Computed values

compound & system & method & remark & result \\
\hline
gas-phase reaction AlMeCl2(SMe2) → AlMeCl2 + Me2S & - & ωB97M(2)//PBE0-D3(BJ) & this method missed its lab check & bond dissociation enthalpy at 298 K 101.7 kJ/mol \\
the gas-phase reaction BiH2(NCO) → BiH2 + NCO & - & r²SCAN-D4//PBE0-D3(BJ) & not checked against measurements & bond dissociation enthalpy at 298 K 269.9 kJ/mol \\
gas-phase reaction Pt(C2H4)(CO)3 → Pt(CO)3 + C2H4 & - & ωB97M-V//PBE0-D3(BJ) & not checked against measurements & bond dissociation enthalpy at 298 K 26.6 kJ/mol; Gibbs energy of reaction at 298 K and 1 bar -15 kJ/mol; Gibbs energy of reaction at 500 K and 1 bar -44 kJ/mol; Gibbs energy of reaction at 700 K and 1 bar -73 kJ/mol \\
gas-phase reaction La(mmp)3 → La(mmp)2 + mmp & mmp: 1-methoxy-2-methyl-2-propoxo & r²SCAN-D4//PBE0-D3(BJ) & not checked against measurements; the functionals disagree widely & bond dissociation enthalpy at 298 K 488.9 kJ/mol \\
gas-phase reaction Si(GeH3)(OMe)3 → Si(OMe)3 + GeH3 & - & ωB97M-V//PBE0-D3(BJ) & - & bond dissociation enthalpy at 298 K 323.3 kJ/mol; Gibbs energy of reaction at 298 K and 1 bar 276 kJ/mol; Gibbs energy of reaction at 500 K and 1 bar 242 kJ/mol; Gibbs energy of reaction at 700 K and 1 bar 209 kJ/mol \\
gas-phase reaction CuCp2 → CuCp + Cp & - & ωB97M-V//PBE0-D3(BJ) & not checked against measurements & bond dissociation enthalpy at 298 K 184.6 kJ/mol; Gibbs energy of reaction at 298 K and 1 bar 138 kJ/mol; Gibbs energy of reaction at 500 K and 1 bar 104 kJ/mol; Gibbs energy of reaction at 700 K and 1 bar 69 kJ/mol \\
gas-phase reaction Zn(dmae)2 → Zn(dmae) + dmae & dmae: 2-dimethylaminoethoxo & ωB97M-V//PBE0-D3(BJ) & not checked against measurements; unsure, as CCSD(T) disagrees & bond dissociation enthalpy at 298 K 412.9 kJ/mol; Gibbs energy of reaction at 298 K and 1 bar 347 kJ/mol; Gibbs energy of reaction at 500 K and 1 bar 299 kJ/mol; Gibbs energy of reaction at 700 K and 1 bar 253 kJ/mol \\
the gas-phase reaction YCl3(OMe2) → YCl3 + Me2O & - & ωB97M(2)//PBE0-D3(BJ) & not checked against measurements & bond dissociation enthalpy at 298 K 140.0 kJ/mol \\
the gas-phase reaction ZnMe(NHEt) → ZnMe + NHEt & - & ωB97M-V//PBE0-D3(BJ) & not checked against measurements & bond dissociation enthalpy at 298 K 319.9 kJ/mol; Gibbs energy of reaction at 298 K and 1 bar 275 kJ/mol; Gibbs energy of reaction at 500 K and 1 bar 242 kJ/mol; Gibbs energy of reaction at 700 K and 1 bar 209 kJ/mol \\
the gas-phase reaction SnMe3(OH) → SnMe3 + OH & - & r²SCAN-D4//PBE0-D3(BJ) & not checked against measurements & bond dissociation enthalpy at 298 K 385.0 kJ/mol \\
gas-phase reaction SnCl2(OH)2 → SnCl(OH)2 + Cl & - & ωB97M(2)//PBE0-D3(BJ) & - & bond dissociation enthalpy at 298 K 361.0 kJ/mol \\
the gas-phase reaction SiF4(C2H4) → SiF4 + C2H4 & - & ωB97M(2)//PBE0-D3(BJ) & not checked against measurements; a ligand is only loosely held & bond dissociation enthalpy at 298 K 4.1 kJ/mol \\
gas-phase reaction Hf(NEt2)(OMe)3 → Hf(NEt2)(OMe)2 + OMe & - & ωB97M-V//PBE0-D3(BJ) & not checked against measurements & bond dissociation enthalpy at 298 K 485.2 kJ/mol; Gibbs energy of reaction at 298 K and 1 bar 435 kJ/mol; Gibbs energy of reaction at 500 K and 1 bar 398 kJ/mol; Gibbs energy of reaction at 700 K and 1 bar 360 kJ/mol \\
gas-phase reaction Ti(C5Me5)(NMe2)3 → Ti(C5Me5)(NMe2)2 + NMe2 & - & PBE0-D3(BJ) & not checked against measurements & bond dissociation enthalpy at 298 K 248.0 kJ/mol; reaction entropy at 298 K and 1 bar 219 J/(mol K) \\
gas-phase reaction HfF4 → HfF3 + F & - & r²SCAN-D4//PBE0-D3(BJ) & not checked against measurements & bond dissociation enthalpy at 298 K 662.4 kJ/mol \\
gas-phase reaction Ti(CH2SiMe3)Cl3 → TiCl3 + CH2SiMe3 & - & ωB97M-V//PBE0-D3(BJ) in PySCF & unsure, as CCSD(T) disagrees & bond dissociation enthalpy at 298 K 217.3 kJ/mol \\